First-principles data

SiO2 (space group P1) / revTPSS / photon energy at which the absorption coefficient reaches 10 μm⁻¹ 8.162 eV / optical reflectance for 589 nm light 3.387 % / index of refraction at 589 nm 1.451 / extinction coefficient k at 589 nm 0.000 / index of refraction at 193 nm 1.586 / extinction coefficient k at 193 nm 0.001 [measured: SiO2 (amorphous): refractive index 1.46 (infrared)]
SrMg2Al2N4 (space group Cm) / r²SCAN / photon energy at which the absorption coefficient reaches 10 μm⁻¹ 3.971 eV / optical reflectance for 589 nm light 15.16 % / index of refraction at 589 nm 2.275 / extinction coefficient k at 589 nm 0.000 / index of refraction at 193 nm 2.221 / extinction coefficient k at 193 nm 0.981
Tl2CdTiO4 (space group I-4) / BEEF-vdW / photon energy at which the absorption coefficient reaches 10 μm⁻¹ 2.694 eV / optical reflectance for 589 nm light 19.39 % / index of refraction at 589 nm 2.573 / extinction coefficient k at 589 nm 0.001 / index of refraction at 193 nm 1.873 / extinction coefficient k at 193 nm 1.587
RhAsP (space group P2_1/c) / r2SCAN0 / photon energy at which the absorption coefficient reaches 10 μm⁻¹ 2.228 eV / optical reflectance for 589 nm light 43.75 % / index of refraction at 589 nm 4.888 / extinction coefficient k at 589 nm 0.296 / index of refraction at 193 nm 1.923 / extinction coefficient k at 193 nm 2.921
FeRu3Al12 (space group Amm2) / HSE / photon energy at which the absorption coefficient reaches 10 μm⁻¹ 1.496 eV / optical reflectance for 589 nm light 42.37 % / index of refraction at 589 nm 4.395 / extinction coefficient k at 589 nm 1.183 / index of refraction at 193 nm 1.722 / extinction coefficient k at 193 nm 2.624
Ba4ZnCdAs2Sb2 (space group Cm) / HSE / photon energy at which the absorption coefficient reaches 10 μm⁻¹ 1.715 eV / optical reflectance for 589 nm light 37.21 % / index of refraction at 589 nm 3.971 / extinction coefficient k at 589 nm 0.764 / index of refraction at 193 nm 1.270 / extinction coefficient k at 193 nm 1.943
Si2PN (space group P2/m) / MS-B86bl / photon energy at which the absorption coefficient reaches 10 μm⁻¹ 2.026 eV / optical reflectance for 589 nm light 31.24 % / index of refraction at 589 nm 3.442 / extinction coefficient k at 589 nm 0.540 / index of refraction at 193 nm 2.305 / extinction coefficient k at 193 nm 1.940
HfZrTiPtS8 (space group P2/m) / rev-vdW-DF2 / photon energy at which the absorption coefficient reaches 10 μm⁻¹ 1.067 eV / optical reflectance for 589 nm light 45.25 % / index of refraction at 589 nm 4.159 / extinction coefficient k at 589 nm 1.941 / index of refraction at 193 nm 1.968 / extinction coefficient k at 193 nm 1.716